Computed values

[TPSS] Ba2CaSnSe3S [Pm] (remark: doubtful: it includes the strain energy of another functional's geometry): energy of mixing from Ba2CaSnSe4 and Ba2CaSnS4 in the P2/m structure = 3.934 meV/atom
[PBEsol] AlGaN2 [R-3m] (remark: without LO-TO splitting): highest zone-center phonon = 684 cm-1